Calculated properties

Compound & Space group & Functional & Static permittivity \\
\hline
BaSSe₂ & Cc, no. 9 & PBEsol & 19.7 \\